DFT results

HgZnSe₂ in I-42d, no. 122 by r2SCAN -> crystal density 6.81 g/cm³, energy relative to competing phases 9 meV per atom, crystal binding energy relative to isolated atoms 2.29 eV atom⁻¹
Y₂Ir₂Ga in C2/c, no. 15 by r2SCAN -> crystal density 10.36 g/cm³, energy relative to competing phases -22 meV per atom, crystal binding energy relative to isolated atoms 6.01 eV atom⁻¹, N(EF) 0.64 per eV per atom
BiRuTe in P2₁/c, no. 14 by r²SCAN+rVV10 -> crystal density 10.39 g/cm³, energy relative to competing phases -29 meV per atom, crystal binding energy relative to isolated atoms 4.15 eV atom⁻¹
CrCoP in Pnma, no. 62 by r2SCAN -> crystal density 6.35 g/cm³, energy relative to competing phases 316 meV per atom, crystal binding energy relative to isolated atoms 4.11 eV atom⁻¹, N(EF) 0.45 per eV per atom
Ce₂Cu₂As₃O in P4/nmm, no. 129 by r2SCAN -> crystal density 7.44 g/cm³, energy relative to competing phases -2 meV per atom, crystal binding energy relative to isolated atoms 4.86 eV atom⁻¹, N(EF) 0.97 per eV per atom
Sr₇PbBi₂O₂ in I4/mmm, no. 139 by r²SCAN+rVV10 -> crystal density 5.96 g/cm³, crystal binding energy relative to isolated atoms 4.01 eV atom⁻¹
AgCuVO₄ in Pnma, no. 62 by r²SCAN+U -> crystal density 5.69 g/cm³, energy relative to competing phases 13 meV per atom
Sr₂Ca₂N₃ in C2/m, no. 12 by r2SCAN -> crystal density 3.40 g/cm³, crystal binding energy relative to isolated atoms 3.84 eV atom⁻¹
IrB₂ in C2/m, no. 12 by r2SCAN -> crystal density 12.65 g/cm³, energy relative to competing phases 134 meV per atom, crystal binding energy relative to isolated atoms 6.55 eV atom⁻¹, N(EF) 0.39 per eV per atom
cubic Laves phase PrPt₂ by r2SCAN -> crystal density 14.93 g/cm³, energy relative to competing phases -56 meV per atom, N(EF) 0.26 per eV per atom
TcNi₂ in Immm, no. 71 by r2SCAN -> crystal density 10.25 g/cm³, energy relative to competing phases 70 meV per atom, crystal binding energy relative to isolated atoms 5.17 eV atom⁻¹, N(EF) 0.71 per eV per atom
YZnSn in P6₃/mmc, no. 194 by r2SCAN -> crystal density 6.53 g/cm³, energy relative to competing phases -63 meV per atom, crystal binding energy relative to isolated atoms 3.64 eV atom⁻¹, N(EF) 0.15 per eV per atom
Sr₄Ni in Cmce, no. 64 by r²SCAN+rVV10 -> crystal density 3.10 g/cm³, energy relative to competing phases 52 meV per atom, crystal binding energy relative to isolated atoms 2.49 eV atom⁻¹, N(EF) 0.66 per eV per atom
Ba₁₅CdO₄F₂₄ in Cm, no. 8 by r2SCAN -> crystal density 4.83 g/cm³, energy relative to competing phases 72 meV per atom, crystal binding energy relative to isolated atoms 5.25 eV atom⁻¹
In₂AsS in P4/mmm, no. 123 by r²SCAN+rVV10 -> crystal density 6.34 g/cm³, energy relative to competing phases 75 meV per atom, crystal binding energy relative to isolated atoms 3.32 eV atom⁻¹, N(EF) 0.22 per eV per atom
Ni₃Pd₂ in R-3m, no. 166 by r2SCAN -> crystal density 10.23 g/cm³, energy relative to competing phases 77 meV per atom, crystal binding energy relative to isolated atoms 4.35 eV atom⁻¹, N(EF) 0.74 per eV per atom